At the rev-vdW-DF2 level, Al(CH$_3$)F$_2$* → AlF$_2$* + CH$_3$* on Mo(321) (remark: this method puts whole depositions too far uphill) shows a ΔE of reaction with adsorbates at infinite separation of -0.52 eV.

At the r2SCAN+rVV10//rev-vdW-DF2 level, the reaction (CH3)2NNH2* → N(CH3)2* + NH2* on Rh(111) (remark: not checked against measurements; the slab's lower magnetic state isn't used) shows a ΔE of reaction with adsorbates at infinite separation of -1.17 eV.

At the rev-vdW-DF2//r2SCAN+rVV10 level, the reaction Cl* + H* → HCl(g) (recombinative desorption) at two neighbouring rebonded atoms at a step's foot (Si-Cl and Ge-H) on 2×1-reconstructed Si(001) with rebonded SB steps, otherwise Cl-terminated (4.73 nm² surface cell) (remark: not checked against measurements) shows a reaction energy with products at infinite separation of 2.69 eV, an E$_{rxn}$, adsorbed final state, no desorption of 1.98 eV and a desorption energy of the volatile product of 0.70 eV.

At the HSE06-D3(BJ)//r2SCAN+rVV10 level, the etch step (*O)3Si(CH3) + HF(g) + HF(g) → (*O)2SiF(CH3) + *OH + HF(g) (HF breaking the Si-O back bond, with a second HF as the proton's relay) on amorphous SiO2 with 4.1 Si-CH3 per nm² (at the Si that starts bonded to O at 1.61, O at 1.64, O at 1.66 and C at 1.84 Å, whose 1.66 Å bond breaks, 1.45 nm² cell) (remark: not checked against measurements; may include the release of crowding strain; one patch of a glass that a learned potential made; one site of one small amorphous model) shows an energy of the separated products relative to the separated reactants of -1.58 eV and a reaction energy from separated reactants to adsorbed products of -1.92 eV.

At the rev-vdW-DF2//r2SCAN+rVV10 level, the reaction SiH2(g) → SiH2* (addition to dangling bonds; the Si atom bridges the two sites) at neighbouring atoms of two dimers in one row (bare Si and bare Si) on bare Si(001)-2×1 surface (2.36 nm² surface cell) (remark: not checked against measurements; a state with two lone dangling bonds may have a lower, spin-polarized form; a structure isn't fully relaxed) shows a reaction energy from separated reactants to product of -3.11 eV.

At the RPBE//rev-vdW-DF2 level, the reaction Hdmpd* → dmpd* + H* on Ru(10-11) (Hdmpd: 2,4-dimethyl-1,3-pentadiene, dmpd: 2,4-dimethylpentadienyl) (remark: not checked against measurements) shows a ΔE of reaction with adsorbates at infinite separation of -0.35 eV.

According to RPBE//rev-vdW-DF2, the reaction cyclo[CH2CHCHCHCHCH]* → C6H6* + H* on Mo/N-terminated β-Mo2N(001) (remark: not checked against measurements) has a ΔE of reaction with adsorbates at infinite separation of -0.62 eV.

At the rev-vdW-DF2 level, the reaction SiO* → O* + Si* on Si-terminated C54-TiSi2(111) (remark: not checked against measurements; the surface itself rearranges) shows a ΔE of reaction with adsorbates at infinite separation of -0.10 eV.

According to RPBE//rev-vdW-DF2, dissociation of adsorbed RuH$_2$(PF$_3$)$_3$ into RuH(PF$_3$)$_3$* and H* on Al-terminated RuAl(100) (remark: this method puts whole depositions too far uphill) has a ΔE of reaction with adsorbates at infinite separation of -0.76 eV.

At the RPBE//rev-vdW-DF2 level, the surface reaction CHNH$_2$_ads → CHNH_ads + H_ads on CoAl(110), Al/Co termination (remark: not checked against measurements) shows a ΔE of reaction with adsorbates at infinite separation of -0.85 eV.

At the rev-vdW-DF2 level, the reaction Ni(tmeda)Cl2* + AlCl3* → Ni(tmeda)Cl* + AlCl4* on Al/Ni-terminated NiAl(110) (tmeda: tetramethylethylenediamine) (remark: this method puts whole depositions too far uphill) shows a ΔE of reaction with adsorbates at infinite separation of -0.56 eV.

According to optB88-vdW//rev-vdW-DF2, splitting of SiH$_2$OC(CH$_3$)(CHC(CH$_3$)(O))* on Cu(111) into co-product adsorbates acetylacetonate (acac*) and SiH$_2$* (acac: acetylacetonate) (remark: not checked against measurements) has a ΔE of reaction with adsorbates at infinite separation of 0.76 eV.

At the r2SCAN+rVV10 level, the reaction [C6H6N]* + MoO2Cl2 → Cl* + [C6H6N]MoO2Cl at a full inhibitor layer of aniline (bound by aniline + OH* → C6H6N* + H2O; 4.2 per nm²), less one molecule per cell, on amorphous HfO2 with 6.7 OH per nm² (1.19 nm² cell) (remark: not checked against measurements; in the adsorbed product the ligand only bridges to the surface; one patch of a glass that a learned potential made) shows an E(adsorbed products) − E(separated reactants) of -0.33 eV.

At the r2SCAN+rVV10 level, the reaction CF3COOH → O2CCF3* + H* (with the H going to the surface's N) on TiN (100), bare (1.16 nm² supercell) (remark: not checked against measurements) shows an E(adsorbed products) − E(separated reactants) of -2.09 eV.

According to rev-vdW-DF2, the reaction SiH2Br* → SiHBr* + H* on Mo/Si-terminated tetragonal MoSi2(110) (remark: not checked against measurements) has a ΔE of reaction with adsorbates at infinite separation of 0.03 eV.

At the optB88-vdW//rev-vdW-DF2 level, SiHCl(ads) → SiH(ads) + Cl(ads) on Si-terminated RhSi(011) (MnP type, axes b < a < c) (remark: not checked against measurements) shows a ΔE of reaction with adsorbates at infinite separation of -0.04 eV.

At the rev-vdW-DF2//r2SCAN+rVV10 level, the reaction Hf(NMe2)4 → C8H23HfN4* + H* (by C-H scission; Hf(NMe2)4 = tetrakis(dimethylamido)hafnium) at a full inhibitor layer of butanoic acid (bound by nPrCOOH → C4H7O* + O* + ½ H2; 4.0 per nm²) on W (110), bare (1.48 nm² supercell) (remark: not checked against measurements; a product has no bond to the surface, and might desorb) shows an E(adsorbed products) − E(separated reactants) of -0.11 eV.

At the RPBE//r2SCAN+rVV10 level, the etch step (*Ge)3GeCl + Cl2(g) → (*Ge)2GeCl2 + *GeCl (Cl2 breaking the Ge-Ge back bond) on Ge(111), with one Cl on each top Ge atom (1.25 nm² cell) (remark: not checked against measurements; an adsorbed atom ends beneath the surface) shows a reaction energy relative to the separated reactants, at the most favorable site found of 1.46 eV.

According to rev-vdW-DF2 on r2SCAN+rVV10 geometries, the reaction Si-CH3 + NH3 → Si-NH2 + CH4 of one molecule with one Si-CH3 bond in methyl-terminated OSG (SiCOH) with Me/Si = 1.0 (Si$_{22}$C$_{22}$O$_{33}$H$_{66}$ cell) (one representative site, d(Si–C) = 1.83 Å, attacked Si bound to 3 O + 1 C, leaving C to 3 H + 1 Si, ∠Si–C–X = 110°, 111°, 111°) (remark: the same calculation in r2SCAN+rVV10 missed its lab check on reaction energies; the glass is a bond-switching model; the molecule splits at another bond first) has an energy change on reaction (starting from the free gas and the empty glass, by-product lost to the gas phase, negative if energetically favoured) of -0.63 eV.

At the RPBE//rev-vdW-DF2 level, AlH$_3$Br* dissociation to AlH$_3$* + Br* on the (110) face of the γ phase of TiAl, Al-terminated (remark: this method puts whole depositions too far uphill; a bond is so stretched that an adsorbate may be little more than its pieces) shows a ΔE of reaction with adsorbates at infinite separation of 0.59 eV.

At the r2SCAN+rVV10 level, the reaction Mg-O + H2O → Mg-OH + H-O of one molecule with one Mg-O bond in MgSiO$_3$ (amorphous) (one representative bond of length 1.99 Å between the attacked Mg (bound to 5 O) and the departing O (bound to 1 Si and 2 Mg, at 121° and 145° to the bond)) (remark: this method missed its lab check on reaction energies; a learned potential made the glass; other bonds change too; the search is unsure in glasses with a metal; the attacked bond doesn't fully break; the product is barely a minimum) shows a ΔE$_{rxn}$ (vs. free molecule + empty glass, negative = favourable) of 0.42 eV.

According to RPBE//rev-vdW-DF2, transfer of the CH$_3$NC(CH$_3$)NCH$_2$ ligand from adsorbed Ir(CH$_3$NC(CH$_3$)NCH$_2$) to the Ir(111) surface, giving Ir* and CH$_3$NC(CH$_3$)NCH$_2$* (remark: this method puts whole depositions too far uphill) has a ΔE of reaction with adsorbates at infinite separation of 0.44 eV.

At the r2SCAN+rVV10//rev-vdW-DF2 level, dissociation of adsorbed CH$_3$CH into CH$_2$CH* and H* on Si-terminated CoSi$_2$(111) (remark: not checked against measurements) shows a ΔE of reaction with adsorbates at infinite separation of -0.18 eV.

According to optB88-vdW//rev-vdW-DF2, the reaction Ir(Cp)* → Ir* + (Cp)* on Al/Ir-terminated IrAl(110) (remark: this method puts whole depositions too far uphill) has a ΔE of reaction with adsorbates at infinite separation of 1.03 eV.

According to rev-vdW-DF2, dissociation of adsorbed SiBrI into SiI* and Br* on Si-terminated TaSi$_2$(10$\bar{1}$2) (remark: not checked against measurements) has a ΔE of reaction with adsorbates at infinite separation of -0.83 eV.

At the rev-vdW-DF2 level, the reaction SiI* → I* + Si* on Si-terminated NbSi$_2$(10$\bar{1}$2) (remark: not checked against measurements; a pose with a barely broken bond is lower) shows a ΔE of reaction with adsorbates at infinite separation of -0.25 eV.

At the RPBE//rev-vdW-DF2 level, dissociation of adsorbed HCHO into HCO* and H* on Si-terminated NiSi$_2$(111) (remark: not checked against measurements) shows a ΔE of reaction with adsorbates at infinite separation of 0.60 eV.

According to RPBE//rev-vdW-DF2, *CHCHCHC + *O → *CCHCHC + *OH on Ni(111) (remark: not checked against measurements) has a ΔE of reaction with adsorbates at infinite separation of 0.15 eV.

At the RPBE//rev-vdW-DF2 level, dissociation of adsorbed AlF$_3$ into AlF$_2$* and F* on Al-terminated Al$_3$Ti(110) (remark: this method puts whole depositions too far uphill) shows a ΔE of reaction with adsorbates at infinite separation of 0.50 eV.

At the rev-vdW-DF2 level, bond scission in Ta(CH$_3$O)$_2$(NH$_3$)* to give Ta(CH$_3$O)$_2$* and NH$_3$* on the N-terminated ε-TaN(10$\bar{1}$1) slab (remark: this method puts whole depositions too far uphill) shows a ΔE of reaction with adsorbates at infinite separation of -0.63 eV.

According to RPBE//r2SCAN+rVV10, the reaction Sn (second layer) + Si (top layer) → Sn (top layer) + Si (second layer) (direct exchange between the top two layers; the two bonded atoms swap places directly, with no adatom or vacancy to help) on clean Si(001)-2×1 at an in-plane strain of −1.5% (2.29 nm² surface cell) (remark: not checked against measurements; a bare dimer is flat rather than buckled in some state) has an energy change of the reaction of -0.51 eV and a reaction energy to the product, at the best site found of -0.84 eV.

According to RPBE//rev-vdW-DF2, the scission of surface-bound NO into adsorbed N and O on the Si-terminated (011) plane of PtSi (Miller indices referred to axes with b < a < c) (remark: not checked against measurements; the surface itself rearranges) has a ΔE of reaction with adsorbates at infinite separation of -1.65 eV.